compound & symmetry & system & theory & result \\
\hline
CsDySe2 & R-3m & - & r2SCAN+rVV10 & density ρ 5.93 g cm⁻³; E_hull (compound itself excluded from the hull) -99 meV atom⁻¹ \\
AlAs2CdNa & Cmc2_1 & - & HSE & calculated band gap 1.17 eV \\
YbWO4 & Pbcn & - & r²SCAN & maximum local magnetic moment 0.20 μ_B; saturation magnetization 0.00 T; energy of the lowest non-ferromagnetic order relative to the ferromagnetic state 2 meV per magnetic atom \\
La2InGe2 & P4/mbm & (201) surface & r2SCAN+rVV10 & electron work function 3.42 eV \\